Task: estimate the r2SCAN with half a core hole result for an O atom (neighbours Ga at 1.84 Å (which has 4 O), Zn at 1.90 Å (3 O), Zn at 2.13 Å (4 O), In at 2.37 Å (6 O); 3.01 Å from the defect) at an O vacancy (charge +2; the missing O was bonded to 1 In, 1 Ga and 1 Zn; nearest metals Zn at 2.4 Å, In at 2.9 Å, Ga at 3.2 Å, Ga at 3.3 Å and Ga at 3.4 Å) in non-crystalline In–Ga–Zn oxide with [In]:[Ga]:[Zn] = 1:3:2 (remark: such values missed their lab check; a learned potential made the glass).
Answer: O K-edge onset energy relative to that of the same atom in the defect-free cell -0.11 eV and ΔE_centroid (O K-edge XAS, relative to the same atom without the defect) 0.09 eV

Task: estimate the PBEsol on HSE06 geometries result for Tc on the Ga site in wurtzite GaN (charge +1, spin 1/2, about Cs symmetry, nucleus: Ga with 4 N at 1.92 to 2.01 Å, 3.12 Å from the atom with the most spin) (remark: the isotropic part lacks core polarization).
Answer: Fermi contact term for ⁶⁹Ga 106 MHz and ⁶⁹Ga anisotropic hyperfine parameter b (A∥ = a + 2b) 7.17 MHz

Q: What does rev-vdW-DF2 give for the reaction CCHCH2O* → CH2CHC* + O* on Pt(111) (remark: not checked against measurements)?
A: The ΔE_rxn (species adsorbed separately) is -0.12 eV.

Q: What does r2SCAN meta-GGA give for an O atom (bonded to 2 In, 1 Ga and 1 Zn at 1.86 to 2.20 Å) in non-crystalline In–Ga–Zn oxide with [In]:[Ga]:[Zn] = 2:1:2 (quenched structure 5, no defects) (remark: such values missed their lab check; a learned potential made the glass)?
A: The ¹⁷O QCC (C_Q) is -1.59 MHz and the asymmetry parameter η of the electric field gradient tensor is 0.86.

Q: What does BEEF-vdW on rev-vdW-DF2 geometries give for an ordered monolayer of the phosphonic acid C4H11O3P (R-PO(OH)2 → RPO3H* + ½ H2, R = butyl) on pristine (0001) facet of Ti (coverage 3.37 molecules nm⁻², 1 per surface cell) (remark: not checked against measurements; r2SCAN+rVV10's magnetism here may be an artefact; a packing that reacted further is lower, so the layer may not last; without spin, though the layer may be magnetic)?
A: The grafting energy per molecule from the vapour onto the ungrafted surface (favourable when negative) is -3.66 eV.

Task: estimate the r2SCAN+rVV10 result for t-HfO2 (P42/nmc) with 3.12% C on the anion sites and 3.12% compensating O vacancies (per O site) (Hf32C2O60 supercell, cell shape and volume relaxed to zero stress) (remark: the tetragonal cell is distorted, and is tetragonal only on average).
Answer: cell volume per cation 33.07 Å^3

Task: estimate the r2SCAN+rVV10 result for the reaction O-H* + SiH3(NiPr2) → O-SiH3* + HNiPr2 (first ligand exchange) on hydroxylated bixbyite Y2O3(111) with 3.1×10¹⁴ cm⁻² bridging OH groups (surface supercell of 1.94 nm²).
Answer: r(Si-O), bond formed, in the product geometry 1.73 Å

Q: What does r2SCAN+rVV10 give for the etch step (*Si)GeH3 + *Ge-H → *Si + *Ge + GeH4(g) (GeH4 leaving, with a neighbour's H; once the site has reacted with 2 H2) on Si0.5Ge0.5(100)-2×1 with one H saturating the dangling bond of each dimer atom (reaction site: Ge, initial bonds to H: 1.53, 1.53 and 1.54 Å, to Si: 2.40 Å, bond broken: 2.40 Å, cell area: 1.22 nm²) (remark: its k-points omit Γ, so the gap may be too wide; may include the relief of strain in an etched pit; one random arrangement of the alloy)?
A: The slab HOMO energy vs. vacuum after reaction, with any gas-phase product removed is -5.17 eV and the lowest unoccupied energy level of the slab relative to vacuum after the reaction step and removal of any gaseous product is -4.46 eV.

Task: estimate the rev-vdW-DF2 result for BH2 adsorbed on Ru(10-15) precovered with 2.4 Me-amd per nm² (1.69 nm² cell, Me-amd: N,N'-dimethylacetamidinate).
Answer: net Bader charge of the adsorbate -0.34 e, ΔWF on adsorption -0.06 eV and highest harmonic vibrational frequency of the adsorbate 1671 cm^-1

Task: estimate the r2SCAN meta-GGA result for NiSi2(111)/TiN(111) coincidence interface with Si and N terminations respectively, B on a Si site (area per solute 0.88 nm², supercell with 7:12 surface cells, rotation angle 10.9°, in-plane strains in TiN of -2.8% and -2.8%) (remark: not checked against measurements; an idealized interface, with no sites tried inside the TiN; the conductor would break within itself first; the fracture surfaces are metastable).
Answer: FS segregation energy on the TiN side of the fracture with respect to substitutional solute in bulk NiSi2 (negative favors segregation) -2.20 eV

Q: What does RPBE//rev-vdW-DF2 give for the reaction Co(CO)3(NO)* → Co(CO)3* + NO* on Si-terminated CoSi2(111) precovered with 8.1 Cl per nm² (1.12 nm² cell) (remark: the surface itself rearranges; only an estimate, as no saddle converged)?
A: The energy of the activated complex relative to the reactant in the gas phase is 2.98 eV.

Task: estimate the HSE06 on r2SCAN geometries result for an O atom (bonded to 3 In and 1 Zn; 3.03 Å from the defect) at an O vacancy (charge 0; the missing O was bonded to 4 In; nearest metals In at 1.9 Å, In at 2.3 Å, In at 2.6 Å, In at 2.6 Å and In at 2.8 Å) in non-crystalline In–Ga–Zn oxide with [In]:[Ga]:[Zn] = 3:1:1 (remark: such values missed their lab check; a learned potential made the glass; it may ionize in a larger cell).
Answer: ¹⁷O QCC (C_Q) -1.27 MHz